At the r²SCAN level, NbAuPd (Cmme) shows an average DOS within approximately ±0.2 eV of the Fermi level of 0.588 states/eV per atom.
According to HISS, NbSi₄V₂W (Pmm2, no. 25) has an average DOS within approximately ±0.2 eV of the Fermi level of 0.367 states/eV per atom.
At the GGA-PBEsol level, Nb₂Pt₃ (I4/mmm, no. 139) shows an average DOS within approximately ±0.2 eV of the Fermi level of 0.546 states/eV per atom, a shear modulus (VRH average) of 115.5 GPa, a Hill-averaged Young's modulus of 301.2 GPa, a C11 of 454.7 GPa, a C12 of 105.6 GPa and a C13 of 193.6 GPa.
At the r²SCAN level, ScGe2 (Cmcm) (+3.6% uniaxial strain along [001]) shows an average DOS within approximately ±0.2 eV of the Fermi level of 0.369 states/eV per atom, a strain energy Es of 11.29 meV per atom and a tension-positive uniaxial stress of 5.468 GPa.
According to GGA-PBEsol, AgCu₅ (P6̄2m, no. 189) has an average DOS within approximately ±0.2 eV of the Fermi level of 0.318 states/eV per atom, a shear modulus (VRH average) of 50.91 GPa, a Hill-averaged Young's modulus of 137.7 GPa, a C11 of 225.7 GPa, a C12 of 134.4 GPa and a C13 of 103.1 GPa.
According to GGA-PBEsol, CSiTa₂ (Pmc2₁, no. 26) has an average DOS within approximately ±0.2 eV of the Fermi level of 0.314 states/eV per atom, a shear modulus (VRH average) of 83.44 GPa, a Hill-averaged Young's modulus of 217.6 GPa, a Poisson's ratio from the Hill-averaged bulk and shear moduli of 0.304, a longitudinal sound velocity vl (polycrystalline) of 4.928 km/s and a transverse elastic wave velocity in the polycrystal of 2.614 km/s.
At the HISS level, WHfSi2 (Imm2) shows an average DOS within approximately ±0.2 eV of the Fermi level of 0.301 states/eV per atom and an avg. Fermi velocity vF of 6.569 10⁵ m/s.
At the HSEsol level, CrNb₄ (I4/m, no. 87) shows an average DOS within approximately ±0.2 eV of the Fermi level of 0.949 states/eV per atom.
At the rVV10 level, Sn3S2Te4 (P3m1) shows an average DOS within approximately ±0.2 eV of the Fermi level of 0.625 states/eV per atom.
According to LDA, TaGe2 (Fddd) has an average DOS within approximately ±0.2 eV of the Fermi level of 0.339 states/eV per atom.
According to GGA-PBEsol, AgCu₂Mg₃ (P4/mmm, no. 123) has an average DOS within approximately ±0.2 eV of the Fermi level of 0.302 states/eV per atom, a shear modulus (VRH average) of 31.34 GPa, a Hill-averaged Young's modulus of 82.56 GPa, a C11 of 88.53 GPa, a C12 of 72.75 GPa and a C13 of 65.58 GPa.
According to HSE06, lonsdaleite-type elemental tin has an average DOS within approximately ±0.2 eV of the Fermi level of 0.014 states/eV per atom.
According to HSE12s, Co₂Ge₂Hf (I4/mmm, no. 139) has an average DOS within approximately ±0.2 eV of the Fermi level of 0.311 states/eV per atom.
According to r²SCAN, AlCa₂Sn₃ (Cm, no. 8) has an average DOS within approximately ±0.2 eV of the Fermi level of 0.457 states/eV per atom.
According to GGA-PBEsol, Ca₃GaZn₂ (P4/mmm, no. 123) (ε_biax = -0.5% in the (100) plane) has an average DOS within approximately ±0.2 eV of the Fermi level of 0.521 states/eV per atom, a strain energy Es of 0.278 meV per atom and a mean in-plane stress σ∥ (positive = tensile) of -0.333 GPa.
According to HISS, CGaMo₂ (R3m, no. 160) has an average DOS within approximately ±0.2 eV of the Fermi level of 0.349 states/eV per atom and an avg. Fermi velocity vF of 6.228 10⁵ m/s.
According to AM05, BaCu₂Ga (R3̄m, no. 166) has an average DOS within approximately ±0.2 eV of the Fermi level of 0.507 states/eV per atom and an avg. Fermi velocity vF of 5.714 10⁵ m/s.
According to HSE06, RuB2-type osmium diboride has an average DOS within approximately ±0.2 eV of the Fermi level of 0.132 states/eV per atom.
At the r2SCAN-L level, C₃NbTi₂W₃ (P3m1, no. 156) shows an average DOS within approximately ±0.2 eV of the Fermi level of 0.443 states/eV per atom.
According to r2SCAN+SOC, Au₄CuSn₃ (Pmm2, no. 25) has an average DOS within approximately ±0.2 eV of the Fermi level of 0.362 states/eV per atom.
At the r²SCAN level, Cu₂LaSi (R3̄m, no. 166) shows an average DOS within approximately ±0.2 eV of the Fermi level of 0.570 states/eV per atom and an avg. Fermi velocity vF of 4.859 10⁵ m/s.
At the r²SCAN level, Zr4CN (Cmmm) shows an average DOS within approximately ±0.2 eV of the Fermi level of 0.571 states/eV per atom.
At the HISS level, NiPd₂Zn (Fm3̄m, no. 225) shows an average DOS within approximately ±0.2 eV of the Fermi level of 0.556 states/eV per atom, a spin polarisation in the vicinity of the Fermi level of -80.38 %, a C11 of 123.0 GPa, a C12 of 197.5 GPa, a C44 of 149.9 GPa and a maximum spin magnetic moment on a single atom of 1.048 μ_B.
At the WC level, NbPt₂ (Immm, no. 71) (ε_biax = -1.6% in the (001) plane) shows an average DOS within approximately ±0.2 eV of the Fermi level of 0.508 states/eV per atom and an avg. Fermi velocity vF of 6.446 10⁵ m/s.